When the Ge_Si-O_N complex in beta-Si₃N₄ (charge 0, spin 1/2, on the N site with 3 Si at a mean 1.73 Å, about Cs symmetry, nucleus: Si with 4 N at 1.71 to 1.74 Å, 2.9 Å from the atom with the most spin, mean of 2 alike) is calculated with r2SCAN on HSE06 geometries (remark: this charge is never the stable one), the site spin magnetisation (Voronoi-cell integration) is 0.001 electrons.
When W substituting for Si at the coincidence interface of tetragonal WSi2(110) with N-terminated TiN(111) (one antisite atom per 0.71 nm², matched at 4:9 surface cells, rotated by 0.2°, TiN strained by 1.2% and 0.4%) is calculated with r2SCAN meta-GGA (remark: not checked against measurements; an idealized interface, with no sites tried inside the TiN), the free-surface segregation energy from a substitutional site in bulk WSi2 (negative if bound) (antisite atom on the TiN fracture surface) is -2.18 eV.
We ran r2SCAN-D4//ωB97X-D3(BJ) on the gas-phase reaction MoOCl4 + Si(OH)(CH3)(OSiH3)2 → Mo(OSi(CH3)(OSiH3)2)(OH)Cl4 (second reactant: a molecular model of a silanol beside a methyl; surface modeled: a low-k organosilicate) (remark: not checked against measurements) and found that its ΔHr(T = 298 K) is 11.3 kJ/mol.
We ran RPBE + defect scattering theory on Pt on Si's site in TiSi2 in Cmcm (the 4c Si site whose nearest neighbor is Si at 2.51 Å) (remark: not checked against measurements) and found that its orientationally averaged specific residual resistivity (dilute limit) is 62.6 μΩ cm per at.%.